Computed values

SnMn₃Sc₈N₂ (space group Amm2), same cell size and shape as Sc₈SnGe₃N₂ | HISS | calculated band gap Eg 0.0 eV
ZrS₂ (zirconium(IV) sulfide) (space group P6₃mc), (0001) plane strained biaxially by +0.5% | rev-vdW-DF2 | mh* (harmonic average over directions) 0.781 m_0 | strain energy Es 0.485 meV/atom | mean in-plane stress (negative in compression) 0.762 GPa
Cd₃MgTe₄ (space group P2₁/m) | PBEsol | E_f -0.4 eV/atom
ScNb3Co8 (space group R3m), on the lattice of ScZr3Co8 | PBEsol | density of states N(E) averaged over approximately EF ± 0.4 eV 1.492 states/eV per atom | spin polarisation near the Fermi level -11.79 % | largest local spin magnetic moment μ_spin 0.523 μB
Zn₂Cd₂MgO₅ (space group F222) | PBEsol | mean atomic volume 13 Å^3/atom
AgCoSb₆ (space group R3̄) | PBEsol (remark: doubtful: the cell is unstable against strain in DFT) | C11 69.21 GPa | C12 99.41 GPa | C13 52.34 GPa | C33 87.42 GPa | C44 23.70 GPa
NbMoCN (space group C2/m) | LDA | density of states N(E) averaged over approximately EF ± 0.2 eV 0.482 states/eV per atom
C4H5N3O5 (space group P-1) | LDA (remark: doubtful) | electron band mass 4.95 m_0
PbCo₄Fe₈Ge₃ (space group P4̄3m) | PBEsol+DMFT | largest long-lived d-shell local moment in the paramagnetic state 2.528 μB | maximum instantaneous local moment of a d shell 2.729 μB
Ni₃FeS₄ (space group P4̄3m), (001) plane strained biaxially by +3% | PBEsol | mean atomic volume 17 Å^3/atom
ZnBr₃ (space group C2), same cell size and shape as CdBr₃ | RS-DDH | calculated band gap Eg 4.5 eV
LN-type zinc metatitanate, uniaxially strained by +1.2% along [0001] | rigid-ion Morse (force field) | mean atomic volume 10 Å^3/atom
C (carbon) (space group R3̄m), uniaxially strained by +1% along [0001] | vdW-DF3-opt1 | strain energy Es -0.048 meV/atom | uniaxial stress (tension positive) 0.408 GPa
Sc2CoIn8 (space group P4/mmm) | HSE06 | C33 123.4 GPa | C44 26.35 GPa | νH 0.305 | polycrystalline P-wave velocity 3.937 km s⁻¹ | shear sound speed (polycrystalline) 2.084 km s⁻¹ | Debye temperature from elastic constants 249.2 K
SnAgCl₃ (space group P1) | PBEsol (remark: doubtful) | mh* (harmonic average over directions) 1.248 m_0
GeSe₂ (germanium diselenide) (space group I4̄2d), P = 4 GPa | PBEsol | mh* (harmonic average over directions) 0.256 m_0